Computed values

MACE-MPA-0 (machine-learned potential) predicts that ordered In$_{0.4}$Al$_{0.6}$As [No. 44] has a Voigt–Reuss–Hill shear modulus of 27.58 GPa, a VRH Young's modulus of 72.62 GPa, a frequency of the highest optical mode at Γ in the computed cell of 344.4 cm-1, a Poisson's ratio ν$_H$ in the Hill approximation of 0.317, a H$_V$ (empirical estimate) of 4.164 GPa and a longitudinal wave velocity of the polycrystalline aggregate of 4.807 km/s.

DFT (PBE) predicts that the (100) face of barium copper gallium phosphide (BaCuGaP$_2$) [No. 119] (4.0 Å thick film) has an avg. NN distance r$_{NN}$ of 2.464 Å, a geometric slab thickness excluding atomic radii of 5.100 Å and a shortest interatomic contact of 2.265 Å.